[r2SCAN] BaGa2H2 [P-3m1], (10-11) surface, ending in H over Ga: out-of-plane displacement of outer hydrogen atoms (positive away from the slab centre) = -0.03 angstrom
[r2SCAN with HSE06 band edges] Sn2Ba3O7 [I4/mmm], V_{Ba}, 4e site at (0, 0, 0.19), most favorable growth conditions for the defect (remark: further charges may be stable): defect formation energy at mid-gap = 2.70 eV
[r2SCAN+rVV10] CaY4Bi5 [Immm], (011) surface, ending in half a plane of Ca over Bi: scalar surface stress ½ Tr f (positive if tensile) = 0.6 N/m
[HSE06] chalcopyrite MgGeAs2, Sb_{Ge}: (+/0) thermodynamic transition level above the valence band edge = 1.39 eV, (+/0) thermodynamic transition level below the conduction band edge = 0.14 eV